Computed values

Formula & Space group & System & Functional & Remark & Result \\
\hline
dissociation of adsorbed CH3C(C)CCCH3 into 2 adsorbed CH3CC on Ru(10-11) & - & - & RPBE//rev-vdW-DF2 & not checked against measurements & reaction energy at infinite separation of the adsorbed species -0.47 eV \\
ligand exchange [Mo(OH)4(H2O)2] + Cl⁻ + H⁺ ⇌ [MoCl(OH)3(H2O)2] + H2O in water & - & - & ωB97M-V/SMD//B3LYP-D4 with 12 explicit outer waters & not checked against measurements, and ωB97M-V/SMD's mean absolute error on binding constants is 1.8 log units & logarithm of the equilibrium constant (log_10 K) at 25 °C 3.8; ΔG°_rxn(25 °C) -21.4 kJ mol⁻¹ \\
Rh2Sb & Pnma & r2SCAN-optimized geometry with lattice parameters b < a < c & r²SCAN & - & average Fermi velocity 2.64 ×10⁵ m/s \\
adlayer of atomic O on Si-terminated MnP-type RhSi(011) (axes b < a < c) & - & 1.58 nm² surface supercell & optB88-vdW//rev-vdW-DF2 & not checked against measurements & ΔEf per adsorbate at 0.6 nm^-2 vs. O2(g), mean -2.38 eV \\
amorphous InGaZnO4 of low density (4.75 g/cm³) & - & O atom (neighbours Zn at 1.85 Å (which has 3 O), In at 2.08 Å (6 O), In at 2.12 Å (5 O); 2.79 Å from the defect) at interstitial H (charge 0; as H on metal; nearest metals Zn at 1.7 Å, Ga at 2.0 Å, Zn at 3.3 Å, Zn at 3.7 Å and In at 3.7 Å) & r²SCAN & a learned potential made the glass; the structure isn't a minimum in HSE06; this form is never the stable one in HSE06 & s-projected atomic spin population (PAW sphere) 0.003 electrons; on-site p spin magnetisation within the PAW radius 0.103 electrons \\
pristine NiAl(110) surface & - & etch step HCl(g) → Cl (on 1 Al and 2 Ni) + H (on 1 Al and 1 Ni) (HCl breaking its H-Cl bond), surface unit cell of 0.92 nm² & transition-state theory on r2SCAN+rVV10 & not checked against measurements & log10 of the reaction rate per free site (s⁻¹) from the gas at 1 Torr and 600 °C 4.5; log10 of the rate constant (s⁻¹) from the adsorbed state at 25 °C 11.1; log10 of the rate constant (s⁻¹) from the adsorbed state at 250 °C 11.5; log10 of the rate constant (s⁻¹) from the adsorbed state at 600 °C 11.7 \\
the gas-phase dissociative electron attachment e⁻ + Al(CH2SiMe3)Cl2 → AlCl2⁻ + CH2SiMe3 & - & - & B2GP-PLYP-D3(BJ)//ωB97X-D3(BJ) & not checked against measurements & thermodynamic threshold energy at 0 K 1.37 eV \\
low-cristobalite SiO2 (101) facet terminated by single silanols at 4.9/nm² & - & C atom (in a molecule with no bond to the surface; bonded to 2 H, O and C) of intact adsorbed SiMe3(OEt), at a coverage of 0.61/nm² & PBEsol ΔSCF on r2SCAN+rVV10 geometries & not checked against measurements & core-level C 1s binding-energy shift (relative to C bonded to 2 H, O and C in gaseous SiMe3(OEt)) 0.00 eV \\
bare RuAl(110) & - & Ru atom (bonded to 7 C, and to 2 Al of the surface) of intact adsorbed tricarbonyl(1,3-cyclohexadiene)ruthenium, coverage 1.00 per nm² & r2SCAN ΔSCF on r2SCAN+rVV10 geometries & not checked against measurements; less sure for a transition metal in a compound & core-level Ru 3d5/2 binding-energy shift (relative to Ru bonded to 7 C in gaseous Ru(chd)(CO)3, after adding the adsorbate-free surface's work function) -2.39 eV; initial-state part of the Ru 3d5/2 shift (relative to Ru bonded to 7 C in gaseous Ru(chd)(CO)3, after adding the adsorbate-free surface's work function) 0.08 eV; final-state (screening) part of the Ru 3d5/2 shift (relative to Ru bonded to 7 C in gaseous Ru(chd)(CO)3, after adding the adsorbate-free surface's work function) -2.47 eV \\
6-atom Cu cluster on Cl-covered Si(100)-(2×1), each dimer atom bearing one Cl & - & most stable configuration found, no reaction with the surface & r2SCAN+rVV10 & this method missed its lab check; an atom lies within the surface; a larger cell may hold a lower, longer shape; rests on an intact structure that is metastable against reacting with the surface & Eb = [n E_adatom/slab − E_cluster/slab − (n − 1) E_slab]/n 0.65 eV; detachment energy of one atom to an isolated adatom 0.58 eV; energy per atom relative to the bulk metal 1.27 eV; cluster binding energy per atom with respect to atoms in vacuum (> 0 if bound) 2.87 eV; ΔE of fission into supported clusters of size 4 and 2 0.83 eV; ΔE of fission into supported clusters of size 3 and 3 0.69 eV \\
NiSi2 & Fm-3m & free-standing 0.76 nm thick (110) film, 4 atomic layers, 300 K, current along [1-10], by projection on atomic spheres & r²SCAN & - & layer-resolved ballistic conductance fraction (layer 1 from the top, mixed Ni–Si plane) 29.3 %; layer-resolved ballistic conductance fraction (layer 2 from the top, mixed Ni–Si plane) 20.7 % \\
wurtzite ZnO(10-10) (initially clean) at a coverage of 3.0 HF/nm² & - & surface unit cell of 1.34 nm² & r2SCAN+rVV10 & - & mean atoms-in-molecules (AIM) charge by Bader partitioning for added F with Zn coordination number 1 -0.76 e; average F–Zn bond length of added F bonded to 1 Zn 1.862 angstrom \\
Ca-doped m-HfO2 (P21/c), 3.12 cat% Ca, with 1.56% compensating O vacancies & - & polar-phase (111) in-plane lattice, ε∥ = -2%, this phase in its lowest-energy epitaxial orientation, single quasirandom Hf31CaO63 supercell & r²SCAN & not checked against measurements; the monoclinic phase is strongly distorted & energy above the polar Pca2_1 film -0.2 meV per formula unit \\
amorphous indium gallium zinc oxide with an atomic ratio of In:Ga:Zn = 1:1:4 & - & O atom (bonded to 1 In and 3 Zn at 1.91 to 2.15 Å), defect-free, melt-quenched sample 1 & HSE06 on r2SCAN geometries & such values missed their lab check; a learned potential made the glass & NQCC C_Q for ¹⁷O 2.90 MHz \\
a Si dangling bond (backed by two Si and one O) near the interface of HfO2 on Si(001) & - & 0.6 Å into the Si from interface 2, the lower (001) face of Si against HfO2 & HSE & one site in one model; this method failed its lab check & U_eff = E(q+1) + E(q−1) − 2E(q) at q = 0 0.68 eV \\
pristine α-Al2O3(0001) & - & reaction Al* + MoF6(g) → [1 Mo in Al's place, with 3 F adsorbed]* + AlF3(g) at a top Al atom (originally bonded to 3 O), surface unit cell of 1.37 nm² & HSE06-D3(BJ)//r2SCAN+rVV10 & not checked against measurements & reaction energy of the conversion -4.56 eV \\
gas-phase dissociative ionization e⁻ + dmp → CH2NMe2 + C2H4⁺ + 2 e⁻ & - & parent molecule: 3-dimethylaminopropyl radical & B2GP-PLYP-D3(BJ)//ωB97X-D3(BJ) & not checked against measurements & thermodynamic threshold energy at 0 K 10.85 eV \\
TS2 of Si-N scission by HF(aq) (silicon nitride modeled as the cluster Si(NH2)2F-NHSiH3) & - & no further explicit waters, etchant at 1 mol/L, associative path; at this point: Si-N breaks & ωB97M-V/SMD//B3LYP-D4 & - & Wiberg bond order between the central Si and the leaving N 0.06; IAO net charge q(Si) of the central atom 1.94 e; IAO charge q(N) of the leaving atom -1.02 e \\
a-HfO2 between two W(110) contacts (6.2 extra O/nm²) & - & W atom (bonded to 2 O at 2.14 to 2.23 Å and 6 W at 2.60 to 3.35 Å; in the electrode's outer plane) in a stack & r²SCAN & one small model of the interface; the stack has a lower, rebuilt form & W Bader charge (ground state) 0.46 e \\
single Zr atom on suspended graphene with a hexavacancy (one C6 ring missing) whose 6 rim atoms are each saturated with one F & - & as adsorbed & r2SCAN+rVV10 & - & net atomic charge of Zr from Bader analysis 1.35 e; shortest Zr–C distance d_min 2.09 angstrom; shortest Zr–F distance d_min 2.29 angstrom \\
Al(N(CH3)2)Cl adsorbed on Al/Rh-terminated RhAl(110) & - & - & rev-vdW-DF2 & - & Bader net charge Q_ads 0.32 e; ΔΦ (after minus before adsorption) at one adsorbate per 1.01 nm² -0.10 eV; highest unscaled harmonic adsorbate frequency ω_max 2983 cm^-1 \\
the sublimation 1/2 Al2(dmae)2Cl4(s) → AlC4Cl2H10NO(g) & - & molecular crystal, space group P21/c, 2 formula units per primitive cell, hypothetical packing copied from the Ga analogue & rev-vdW-DF2 & this method missed its lab check on differences between like compounds; this functional's sublimation energies depend on the pseudopotentials & sublimation energy excluding zero-point and thermal contributions 171.9 kJ mol⁻¹; subl. enthalpy (298 K) 165.3 kJ mol⁻¹ \\
wurtzite aluminum nitride & P63mc & H interstitial, 0 charge state, S = 1/2, near-C3v symmetry & r2SCAN on HSE06 geometries & this charge is never the stable one & total net spin on aluminum atoms 0.07 electrons; total net spin on hydrogen atoms 0.53 electrons; total net spin on nitrogen atoms 0.40 electrons \\
β-Si3N4(0001) with 6.0 NH2 and 6.0 NH per nm² & - & band of the N-H stretch of hydrogen-bonded NH2 bonded to two Si (the lower in wavenumber of 2 such; one mode per cell) at the reacting site before the step N-MoCl4* + NH3 → N-MoCl3(NH2)* + HCl (earlier: MoCl5 binds at N-H and loses Cl as HCl; one surface proton had also moved), 1.5 nm² cell & r2SCAN+rVV10 & - & average length of the bonds undergoing the stretching vibration 1.051 angstrom; k∥ (Cartesian, interatomic, along the bond) 28.1 eV/Å²; hydrogen-to-nitrogen distance in the hydrogen bond 1.95 angstrom \\
Ge dangling-bond center with three Ge-O back bonds near the interface of nitrided GeO2 on (001)-oriented Ge & - & 5.1 Å into the a-GeO2 from interface 1 & HSE & one site in one model; this method missed its lab check & mass-weighted displacement ΔQ between charge states 0 and -1 5.1 amu^½ Å \\
P–Te pair (neutral atoms, isolated) & - & pair energy minus the sum of the isolated-atom energies, lowest state found & scalar-relativistic Hartree-Fock & not checked against measurements & pair potential V(r) at r = 2 Å 0.299 eV; pair potential V(r) at r = 2.2 Å -0.758 eV \\
elementary step SiCl3N(C(CH3)(NCH3))(CH3)* → SiCl3* + Me-amd* on CoSi(100) with mixed Co/Si termination & - & Me-amd: N,N'-dimethylacetamidinate & harmonic transition-state theory on r2SCAN+rVV10//rev-vdW-DF2 & the same calculation in rev-vdW-DF2 missed its lab check on barriers; a lower, chelated state may have been missed; DFT didn't follow the whole path; the slab's lower magnetic state isn't used & log₁₀ of the forward rate constant kf (s⁻¹) at 200 °C 9.7; log₁₀ of the forward rate constant kf (s⁻¹) at 300 °C 10.1; log₁₀ of the forward rate constant kf (s⁻¹) at 400 °C 10.4 \\
elementary step CH3NC(CH3)NC* + O* → CH2NC(CH3)NC* + OH* on Rh(111) & - & - & non-spin-polarized r2SCAN+rVV10//rev-vdW-DF2 in VASP & the same calculation in rev-vdW-DF2 missed its lab check; these minima needn't be the lowest & forward Eb with the local minimum just ahead of the TS on the path as initial state 1.315 eV; reverse Ea from the product-side minimum next to the TS 1.272 eV \\
amorphous In-Zn oxide (In:Zn = 1:2) & - & O atom (bonded to 1 In and 3 Zn; 3.44 Å from the defect) at an O vacancy (charge +2; the missing O was bonded to 4 In; nearest metals In at 2.1 Å, In at 2.2 Å, In at 2.4 Å, In at 2.8 Å and Zn at 3.0 Å) & r²SCAN & such values missed their lab check; a learned potential made the glass; includes a lasting rearrangement of the glass & NQCC C_Q for ¹⁷O 3.38 MHz; η (EFG) 0.42 \\
Zr(MeCp)2 adsorbed on Si-terminated ZrSi2(021) (axes c < a < b) & - & - & r2SCAN+rVV10//rev-vdW-DF2 & the same calculation in rev-vdW-DF2 missed its lab check & energy of formation from Zr(s), CH4(g) and H2(g) 10.17 eV \\
4H-silicon carbide & - & missing C atom, C(k) site, total magnetization 0 μ_B (q = 0) and 1 μ_B (q = -1) & HISS & one charge is never the lowest (negative U); this method missed its lab check & transition level ε(0/−1) measured from the VBM 3.14 eV; transition level ε(0/−1) measured down from the CBM 0.54 eV \\
a single Mo adatom on Cu(100) with Mn in a quarter of its top layer & - & - & GGA-PBEsol & functionals disagree on its spin; the added element's arrangement is assumed & distance to the closest Mn atom at the energetically most favorable site 1.94 angstrom; zad − z_top(clean) at the lowest-energy site 1.37 angstrom; Bader charge in the ground-state adsorption site 0.29 e; unsigned Hirshfeld spin moment of the adatom in its ground-state adsorption site 1.00 Bohr magnetons \\